methylated amorphous SiO₂ with 2.8 Si-CH₃/nm² and 1.4 OH/nm² (model of SiOCH), reaction O-[C3H9Si]* + Ru(EtCp)2 → O-Ru(EtCp)* + [C3H9Si]EtCp (Ru(EtCp)2 = bis(ethylcyclopentadienyl)ruthenium) at a full inhibitor layer of (diethylamino)trimethylsilane (bound by SiMe3(NEt2) + H* → SiC3H9* + C4H11N; 0.7 per nm²), 1.45 nm² surface unit cell, gas-phase pressure of 10 Pa by transition-state theory on optB88-vdW//r2SCAN+rVV10 (remark: not checked against measurements; from a constrained structure, not a true saddle; one patch of a glass that a learned potential made; the slab may have a lower form; with estimated vibrations) -> log10[k(250 °C)/s⁻¹] for the adsorbed precursor state reacting -28.6
ligand-exchange pathway from CuCl + SiH₂I₂ to CuI + SiH₂ClI in the gas phase by transition-state theory with Eckart tunneling on PW6B95-D3(BJ)//ωB97X-D3(BJ) (remark: not checked against measurements; overstated, as the saddle lies below the reactants) -> log₁₀[k_∞(100 °C)/(cm³ molec⁻¹ s⁻¹)] -9.6, log₁₀[k_∞(200 °C)/(cm³ molec⁻¹ s⁻¹)] -9.7, log₁₀[k_∞(300 °C)/(cm³ molec⁻¹ s⁻¹)] -10.0, log₁₀[k_∞(400 °C)/(cm³ molec⁻¹ s⁻¹)] -10.4
amorphous Ru₃₇Ta₃₇N₂₆ with one Ru atom replaced by Rh, site average by RPBE on r2SCAN geometries (remark: not checked against measurements; a learned potential made the glass; only 1 site gave a value; sites were chosen for an easy hop of the host's atom) -> energy gained on bringing a Ru vacancy from far away to a neighbouring site 0.05 eV, vacancy-mechanism activation energy referenced to Ru self-diffusion, ΔE_m − E_b with E_b positive for attraction -0.38 eV
substitutional Se on the Sn site in a freestanding puckered SnSe monolayer by rev-vdW-DF2 (remark: one charge is never the lowest in HSE06 (negative U); its spin or shape changed in this method; such values missed their lab check) -> double donor level (+1/+2) above E_v -0.34 eV, double donor level (+1/+2) below E_c 1.35 eV, ε(+2/+1) vs. vacuum -4.88 eV
a single Ru adatom on Cu(100) with Ir in a quarter of its top layer by transition-state theory on RPBE with r2SCAN+rVV10's prefactor (remark: not checked against measurements; the adatom is metastable, as it's lower once it enters or rearranges the surface; the added element's arrangement is assumed; the prefactor is assumed, and may be tenfold off) -> exchange rate per path with a surface atom at 25 °C 2e+06 s⁻¹, exchange rate per path with a surface atom at 100 °C 3.7e+07 s⁻¹, exchange rate per path with a surface atom at 250 °C 1e+09 s⁻¹, exchange rate per path with a surface atom at 400 °C 6.5e+09 s⁻¹
MgO [Fm-3m], Sb on Mg's site, charge +1, no free-carrier scattering, 1e20 defects/cm³, 300 K, relaxation-time approximation by HSE06 (partly with r2SCAN force constants) + T-matrix and Boltzmann transport (remark: the same calculation in r2SCAN missed its lab check on dopants that give free carriers; the defect's scattering is probably a little low) -> frequency below which phonons carry 50% of the heat 6.1 THz, phonon MFP at 50% thermal conductivity accumulation 23 nm
cleavage of bromine from surface-bound SiBrN(CH₃)₂, with SiN(CH₃)₂ and Br both staying adsorbed, on Mo₃Si(110) terminated by silicon by harmonic transition-state theory on rev-vdW-DF2 (remark: this method missed its lab check on barriers) -> lg(k_fwd/s⁻¹) at 200 °C 9.9, lg(k_fwd/s⁻¹) at 300 °C 10.8, lg(k_fwd/s⁻¹) at 400 °C 11.3, common logarithm of the rate constant of the back reaction in s⁻¹ per site, at 300 °C and unit coverages 11.3
reaction of [Ga(OH)₃(NH₂)]⁻ with H₂O in water to give [Ga(OH)₄]⁻ and NH₃, undissociated species, c = 1 mol/L, pure H2O as implicit solvent only by DLPNO-CCSD(T)/CBS//B3LYP-D4 plus ωB97M-V/SMD solvation (remark: checked against only a few measurements) -> Δ_rG(25 °C) -48.1 kJ/mol